Calculated properties

Q: What does detailed balance with unit sticking on optB88-vdW//rev-vdW-DF2 give for CH3CHNCH3 adsorbate on RuAl(100), Al-terminated (remark: the same calculation in rev-vdW-DF2 missed its lab check on binding energies)?
A: The log10 k_des(200 °C) in s⁻¹ is 2.2, the log10 k_des(300 °C) in s⁻¹ is 5.0 and the log10 k_des(400 °C) in s⁻¹ is 6.9.